Calculated properties

| Formula | Space group | Functional | Remark | Formation energy [eV/atom] |
|---|---|---|---|---|
| BeMgSi2As2P2 | C2 | DFT-PBEsol | - | -0.27 |
| PtBa2Si | R3m | BEEF-vdW | doubtful: it includes the strain energy of another functional's geometry | -0.67 |
| NiTa2Ge | P2_1/m | MACE-MPA-0 (machine-learned potential) | - | -0.31 |
| ZrSnPtSe5S | Cm | r2SCAN+rVV10 | - | -0.82 |
| AgZnInSe3 | Cm | BEEF-vdW | doubtful: it includes the strain energy of another functional's geometry | -0.49 |
| Mg8Pt2Ni | C2/m | DFT-r2SCAN | - | -0.44 |
| SrPd2Ga | P63/mmc | SevenNet-l3i5 (machine-learned potential) | - | -0.70 |
| Sc3Se2S | Immm | SevenNet-0 (machine-learned potential) | - | -1.72 |